*CH3OH → *CH3O + *H on the Al/Co-terminated CoAl(110) facet
functional: harmonic transition-state theory on optB88-vdW//rev-vdW-DF2
remark: the same calculation in rev-vdW-DF2 missed its lab check on barriers
lg(k_fwd/s⁻¹) at 200 °C: 9.5
lg(k_fwd/s⁻¹) at 300 °C: 10.0
lg(k_fwd/s⁻¹) at 400 °C: 10.4
log10 of the backward rate constant in site⁻¹ s⁻¹ at 300 °C and unit coverages: -0.8
log10 of the reaction probability per incident gas molecule at 300 °C: -0.6

CO2 adsorbed on a bare RuAl(110) slab, molecular adsorbate, areal density 1.00 nm⁻²
functional: r2SCAN+rVV10
remark: this method missed its lab check
adsorption energy E_ads (negative = exothermic): -0.80 eV

CH2CHCH surface species on a Mo5Si3(110) slab with silicon termination
functional: rev-vdW-DF2
net QTAIM charge on the adsorbate: -1.41 e
ΔWF on adsorption, 1.01 nm² per adsorbate: -0.53 eV
ω_max of the adsorbate (harmonic): 3040 cm⁻¹

bare Ru(0001), tetrakis(dimethylamido)titanium adsorbed on a full inhibitor layer of (dimethylamino)trimethylsilane (bound by SiMe3(NMe2) → SiC5H14N* + ½ H2; 1.9 per nm²), 1.57 nm² cell
functional: transition-state theory on r2SCAN+rVV10
remark: not checked against measurements; with estimated vibrations
log10 of the molecular desorption rate constant in s⁻¹ at 150 °C: 12.0

single gas-phase pair of neutral Be and O atoms, lowest-energy spin-unrestricted solution found
functional: scalar-relativistic r2SCAN
⟨S²⟩ at 0.05 Å: 0.00
⟨S²⟩ at 0.07 Å: 0.29
⟨S²⟩ at 0.1 Å: 0.61
⟨S²⟩ at 0.125 Å: 0.78
⟨S²⟩ at 0.15 Å: 0.75
⟨S²⟩ at 0.2 Å: 0.00

(-111)-oriented monoclinic HfO2 with a hydroxylated surface holding 2.3 terminal OH, 2.3 bridged OH and 2.3 H2O per square nanometre, surface O atom (bonded to H and 3 Hf; donating an H bond to O; 1.5 Å below the adsorbate-free surface's top heavy atom) beside reacted HCOOH (split into CHO2 (on Hf) and H (on O)), adsorption density 0.76 nm⁻²
functional: PBEsol ΔSCF on r2SCAN+rVV10 geometries
remark: its lab check passed, but had no case like this; other products may be lower
O 1s binding energy (referenced to the vacuum level of the adsorbate-free surface, calibrated to one measured line): 536.32 eV
O 1s binding energy shift relative to the substrate peak: 1.43 eV

cobalt disilicide (space group Fm-3m), fluorite structure, [100] tension superimposed on a constant hydrostatic tension of 2 GPa, other stress components relaxed, stress and strain relative to the hydrostatic state
functional: r2SCAN
remark: run without spin, though a magnetic state lies lower at the highest stress; past the first instability in r2SCAN
strain enthalpy at 45% tensile strain: 657.5 meV atom⁻¹
strain enthalpy at 47.5% tensile strain: 720.9 meV atom⁻¹
strain enthalpy at 50% tensile strain: 785.1 meV atom⁻¹
strain enthalpy at 52.5% tensile strain: 849.9 meV atom⁻¹
strain enthalpy at 55% tensile strain: 914.8 meV atom⁻¹
strain enthalpy at 57.5% tensile strain: 979.8 meV atom⁻¹

elementary step HCOOH* + * → HCOO* + H* on Mo(110)
functional: optB88-vdW//rev-vdW-DF2
remark: the same calculation in rev-vdW-DF2 missed its lab check
activation barrier relative to the adsorbed reactant: 0.68 eV
saddle-point energy with respect to the gaseous reactant: -1.04 eV

gaseous Au(N2), name: (dinitrogen)gold
functional: ωB97M-V//ωB97X-D3(BJ)
energy change of the cation on relaxation from the neutral geometry (with rearrangement): -0.81 eV
energy change of the anion on relaxation from the neutral geometry: -0.04 eV

α-SiO2(0001) (quartz) with 9.7 geminal Si–OH groups per nm², Ga atom (bonded to 3 C, and to O of the surface) of intact adsorbed GaMe3, adsorption density 0.70 nm⁻²
functional: r2SCAN+rVV10
shortest Ga-C bond distance: 1.96 Å
max. Ga-C bond distance: 2.00 Å
distance from adsorbate Ga to the bonded surface O atom: 2.23 Å
vertical distance above the highest heavy atom of the adsorbate-free surface: 2.0 Å

5-layer stack of BN in Ab Ca Bc Ca Ab stacking, stacking sequence read from the bottom up, capital letters denote anions
functional: HSE06 on r2SCAN+rVV10 geometries
remark: not checked against measurements
valence-band maximum (VBM) energy referenced to the upper vacuum level, at a fraction 0.98 of the path from Γ to K: -6.442 eV
contribution of layer 1 from the bottom to the valence band maximum: 0.00 %
contribution of layer 2 from the bottom to the valence band maximum: 4 %
contribution of layer 3 from the bottom to the valence band maximum: 93 %
contribution of layer 4 from the bottom to the valence band maximum: 4 %
contribution of layer 5 from the bottom to the valence band maximum: 0.00 %

polar orthorhombic (Pca21) HfO2 with Gd on 12.5% of the cation sites and compensating vacancies on 3.12% of the O sites, (001) thin film under 0% biaxial strain, one quasirandom Hf28Gd4O62 supercell
functional: PBEsol
remark: not checked against measurements
average low-frequency dielectric constant at constant strain: 23.4
static relative permittivity ε_r along the film normal at constant strain: 25.8
one third of the trace of the optical dielectric tensor: 5.00
ε_aa(0) at fixed strain, a being the long axis: 20.5
static dielectric constant along b at fixed strain: 24.0
static k value along the polar c axis at fixed strain: 25.8